Calculated properties

- CdSrBaAs₂ (space group Cmc2₁): HSE06 mean atomic volume 30.7 Å^3/atom
- Ge₂Si₅C (space group I4̄): LAK mean atomic volume 18.1 Å^3/atom
- K₆H₄ClF (space group C2/m): PBEsol mean atomic volume 23.0 Å^3/atom
- Cu₂Ni₃Co (space group Pmn2₁): PBEsol mean atomic volume 10.7 Å^3/atom